Calculated properties

MoPO4 [Cmcm] by r²SCAN+U => shear modulus 58.7 GPa, Young's modulus 151 GPa, Poisson ratio 0.28, density 4.46 g/cm³, hydrostatic bulk modulus 105 GPa, universal anisotropy index 1.3
Ta5Rh [Cmmm] by r2SCAN meta-GGA => shear modulus 73.3 GPa, Young's modulus 198 GPa, Poisson ratio 0.35, density 16.2 g/cm³, hydrostatic bulk modulus 221 GPa, universal anisotropy index 0.24
La6N5 [C2/m, no. 12] by r2SCAN meta-GGA => shear modulus 53.6 GPa, Young's modulus 135 GPa, Poisson ratio 0.26, density 6.70 g/cm³, hydrostatic bulk modulus 91.6 GPa, universal anisotropy index 0.01
BCa2Ir2 [Immm, no. 71] by r2SCAN meta-GGA => shear modulus 27.9 GPa, Young's modulus 75.5 GPa, Poisson ratio 0.35, density 8.83 g/cm³, hydrostatic bulk modulus 85.6 GPa, universal anisotropy index 9.3
Hf2Co6B [Fm-3m] by r2SCAN meta-GGA => shear modulus 99.6 GPa, Young's modulus 260 GPa, Poisson ratio 0.30, density 11.4 g/cm³, hydrostatic bulk modulus 222 GPa, universal anisotropy index 0.30
LaMg2TaN4 [Pmn21] by r2SCAN meta-GGA => shear modulus 44.0 GPa, Young's modulus 117 GPa, Poisson ratio 0.33, density 5.87 g/cm³, hydrostatic bulk modulus 110 GPa, universal anisotropy index 0.66
LaScZn4 [P6/mmm, no. 191] by r2SCAN meta-GGA => shear modulus 45.4 GPa, Young's modulus 113 GPa, Poisson ratio 0.25, density 6.12 g/cm³, hydrostatic bulk modulus 73.7 GPa, universal anisotropy index 0.45
cubic perovskite CaF3Rb by r2SCAN meta-GGA => shear modulus 29.7 GPa, Young's modulus 75.6 GPa, Poisson ratio 0.27, density 3.44 g/cm³, hydrostatic bulk modulus 55.1 GPa, universal anisotropy index 0.97 [experiment: shear modulus 27.28 GPa (perovskite, 298 K, Hill average of measured single-crystal constants, ultrasonic pulse), Poisson's ratio 0.27 (perovskite, 298 K, Hill average of measured single-crystal constants, ultrasonic pulse), density 3.429 g/cm³ (cubic perovskite, 298 K, X-ray density), bulk modulus 50.33 GPa (perovskite, 298 K, adiabatic, ultrasonic pulse)]